Simulation summary

According to PBE, Y₂Sc₃InN₆ (Pm) has a heat of formation of -1.36 eV atom⁻¹.